compound & space group & system & method & remark & result \\
\hline
cubic Cs2 F6 Ir1 K1 & #225 & - & r²SCAN+rVV10 & - & computed largest energy gap near the Fermi level 3.103 eV; computed highest occupied to lowest unoccupied eigenvalue gap 3.103 eV \\
IrCo5Al2 & Amm2 & Pd substituting for Ir, 1 in 4 & r²SCAN & doubtful: the cells may differ in a second way, such as a distortion that only some of them made, so their differences needn't come from the stated change & unit-cell parameter a 4.206 angstrom; length of lattice vector b 5.021 angstrom; lattice parameter c 9.066 angstrom; average distance from the dopant site to its 12 nearest neighbors 2.586 angstrom; change in average atomic volume 0.309 % \\
triclinic Cu11 La1 Ni1 & #2 & v$_{\mathrm{Cu}}^{0}$ (next to 9 Cu, 2 La and 1 Ni), 26-atom cell & LDA & - & DOS within ~0.4 eV of E$_F$ 0.395 states/eV per atom \\
HfGeO4 & I41/amd & - & MACE-MPA-0 (machine-learned potential) & - & formation energy per atom -2.76 eV/atom \\